{"formula": "OSc3Zn", "sg": "P63/m", "case": "fluorine replacing oxygen, substituted fraction x = 1/6", "xc": "DFT (PBEsol)", "energy of substitution [eV]": 1.68}
{"formula": "AlBiTe3", "sg": "P21/m", "case": "(010) surface, 12.4 Å thick film", "xc": "DFT (PBEsol)", "CBM depth below vacuum [eV]": 4.17}
{"formula": "IrNi6Cu", "sg": "P4/mmm", "xc": "BEEF-vdW", "electronic DOS in a window of about ±0.4 eV centered on the Fermi energy [states/eV per atom]": 1.381, "spin polarisation of the electronic states near the Fermi level [%]": -28.09, "largest local spin magnetic moment μ_spin [Bohr magnetons]": 0.631}
{"formula": "RhPt3Pd3", "sg": "R-3", "case": "(10-11) surface, 11.4 Å film", "xc": "DFT (r2SCAN)", "electronic DOS in a window of about ±0.2 eV centered on the Fermi energy [states/eV per atom]": 1.819}
{"formula": "MgPtRhSc", "sg": "P-42m", "xc": "DFT (r2SCAN)", "heat of formation [eV atom⁻¹]": -1.01}
{"formula": "Nb6RhW", "sg": "I4/mmm", "case": "neutral rhodium on the niobium site (8-fold site), 32-atom supercell", "xc": "DFT (r2SCAN)", "average outward relaxation of the first-neighbor shell around the defect [angstrom]": -0.016, "max. displacement of host atoms [angstrom]": 0.041}
{"formula": "AgPSe", "sg": "Pnma", "case": "(100) surface, 6.1 Å thick film", "xc": "HISS+SOC", "remark": "doubtful: it includes the strain energy of another functional's geometry", "surface energy γ [J/m²]": 0.19}
{"formula": "CaNi4Si6", "sg": "I-42m", "case": "(001) surface, 12.6 Å thick film", "xc": "DFT (r2SCAN)", "WF [eV]": 4.29}
{"formula": "Pb4SSeTe2", "sg": "C2/m", "case": "(010) surface, 8.8 Å thick film", "xc": "hybrid DFT (HSE06)", "theoretical minimum direct energy gap [eV]": 1.703}
{"formula": "Al11GaNi8Pt4", "sg": "I4/mmm", "xc": "HISS", "electronic DOS in a window of about ±0.4 eV centered on the Fermi energy [states/eV per atom]": 0.281}
{"formula": "GaInLiNaS4", "sg": "I-4", "xc": "DFT (PBEsol)", "remark": "doubtful: the cell and its end members may not have kept one structure", "ΔE_mix vs. I-4 Li2InGaS4 and I-4 Na2InGaS4 [meV/atom]": 25.41}
{"formula": "PdNiAu2Sn6", "sg": "P21/c", "xc": "MACE-MPA-0 (machine-learned potential)", "remark": "without LO-TO splitting", "top zone-centre optical mode [cm⁻¹]": 205}
{"formula": "Cs2AlF5", "sg": "P4/mmm", "xc": "hybrid DFT (HSE06)", "C44 [GPa]": 15.39, "VRH Poisson's ratio": 0.261, "longitudinal sound velocity v_l (polycrystalline) [km/s]": 3.490, "shear sound speed (polycrystalline) [km/s]": 1.984, "Debye temperature from elastic constants [K]": 237.2}
{"formula": "MnPdS2", "sg": "R-3m", "case": "(10-10) surface, 5.4 Å film", "xc": "DFT (r2SCAN)", "magnetization M [Bohr magnetons per atom]": 0.76}
{"formula": "InIr2Ti", "sg": "I4/mmm", "case": "hafnium replacing titanium, Hf doping level: 12.5%", "xc": "DFT (r2SCAN)", "electronic DOS in a window of about ±0.4 eV centered on the Fermi energy [states/eV per atom]": 0.274}
{"formula": "B2CdGeO6", "sg": "R-3", "case": "beryllium replacing boron, substituted fraction x = 1/8", "xc": "revTPSS", "total magnetization of the cell [Bohr magnetons]": 0.999, "largest local spin magnetic moment μ_spin [Bohr magnetons]": 0.170}